An O atom (bonded to 3 In and 1 Zn; 3.52 Å from the defect) at interstitial H (charge +1; as a hydroxyl; nearest metals Zn at 2.2 Å, Ga at 2.4 Å, Zn at 2.6 Å, Zn at 2.7 Å and In at 2.7 Å) in amorphous InGaZnO4 (cooled at 270 K/ps) was studied in HSE06 on r2SCAN geometries (remark: such values missed their lab check; a learned potential made the glass), where its nuclear quadrupole coupling constant C_Q of ¹⁷O equals -1.93 MHz.

The complex formed by Ge substituting for Si and an O vacancy in α-quartz silica (P3₂21) (charge -1, spin 1/2, about C1 symmetry, nucleus: Si with 3 O at 1.64 to 1.66 Å and 1 Ge at 2.62 Å, 2.62 Å from the atom with the most spin) was studied in DD-PBE0 on HSE06 geometries (remark: a lower, rearranged state exists), where its Voronoi atomic spin population ρ equals 0.339 electrons.